Simulation summary

SiFCH3(ads) → CH3(ads) + SiF(ads) on δ-Ni2Si(100) with Ni termination, axes b < a < c; harmonic transition-state theory on r2SCAN+rVV10//rev-vdW-DF2 (remark: the same calculation in rev-vdW-DF2 missed its lab check on barriers); log10 k_fwd (s⁻¹) at 200 °C: 6.2; log10 k_fwd (s⁻¹) at 300 °C: 7.4; log10 k_fwd (s⁻¹) at 400 °C: 8.3; log10(k_rev/s⁻¹) at 300 °C, per site at unit coverages: 11.1
rock-salt ZrN [Fm-3m], Sn on Zr's site; RPBE (remark: not checked against measurements); trace of the relaxation volume tensor: 5.4 Å3; slope of the defect formation energy versus biaxial strain in the (001) plane (tensile positive): -126 meV/%; dE_f/dε (uniaxial stress ∥ [100], tensile ε > 0): -52 meV/%
free-standing (0001) film of 4 cation layers cut from hexagonal (P-3m1) La2O3, hkl relative to a 3.9 Å × 3.9 Å × 6.1 Å cell, unpassivated; one-shot HSE06 on r2SCAN+rVV10 orbitals and geometries (remark: not checked against measurements; the k-mesh can miss a band edge); electron affinity from the bulk CBM, averaged over both surfaces: 0.89 eV
Na–Cs pair (neutral atoms, isolated), positive sign corresponds to δ+ on Cs, lowest electronic state obtained; scalar-relativistic r2SCAN; net electric dipole at a pair distance of 1.2 Å: 3.85 D; net electric dipole at a pair distance of 1.3 Å: 3.82 D; net electric dipole at a pair distance of 1.4 Å: 3.90 D; net electric dipole at a pair distance of 1.5 Å: 4.00 D; net electric dipole at a pair distance of 1.6 Å: 4.09 D; net electric dipole at a pair distance of 1.8 Å: 4.16 D
gaseous HfCp(OMe)2, name: (cyclopentadienyl)dimethoxohafnium; binary-encounter-Bethe (BEB) theory on Hartree-Fock orbitals with an ωB97M-V threshold (remark: not checked against measurements; Hartree-Fock's electronic state may differ from DFT's); total electron-impact ionization cross section at 50 eV: 22.4 Å²; total electron-impact ionization cross section at 70 eV: 23.8 Å²; total electron-impact ionization cross section at 100 eV: 23.4 Å²; total electron-impact ionization cross section at 200 eV: 18.8 Å²; total electron-impact ionization cross section at 500 eV: 11.1 Å²; total electron-impact ionization cross section at 1000 eV: 6.78 Å²
Si2Cl6 adsorbed on Si-terminated CoSi2(111) precovered with 2.0 Co(Cp) per nm², 1.49 nm² of surface per periodic cell; rev-vdW-DF2 (remark: this method missed its lab check on clean surfaces); E_ads (negative if bound): -0.61 eV
Sc9Ni5Ge8 [Immm], r2SCAN structure, axes a < b < c; LAK; areal ballistic conductance for transport normal to the (001) plane: 0.147 ×10¹⁵ S/m²; areal ballistic conductance for transport normal to the (100) plane: 0.419 ×10¹⁵ S/m²; areal ballistic conductance for transport normal to the (010) plane: 0.219 ×10¹⁵ S/m²; areal ballistic conductance for transport normal to the (110) plane: 0.395 ×10¹⁵ S/m²; areal ballistic conductance for transport normal to the (101) plane: 0.413 ×10¹⁵ S/m²; areal ballistic conductance for transport normal to the (011) plane: 0.217 ×10¹⁵ S/m²
amorphous InGaZnO4 with 6.9 OH per nm², surface O atom (bonded to H and In, and to Al of the adsorbate; donating an H bond to O; 2.0 Å below the adsorbate-free surface's top heavy atom) beside the adsorbed product of the step O-H* + O-AlMe2* → (O)2AlMe* + CH4 (earlier: AlMe3 monomer binds at O-H and loses Me as CH4), coverage 0.86 per nm²; r2SCAN on r2SCAN+rVV10 geometries (remark: one small patch, and a learned potential made the glass; the surface is metastable, as it has a lower form; the product may have lower forms); atoms-in-molecules (AIM) charge on O in the ground state: -1.48 e; Bader charge of O with the core hole (hole charge included): -0.95 e